First-principles data

GdSr7Ba15KAs16 (P1)
functional: r²SCANh
computed electronic band gap: 1.5 eV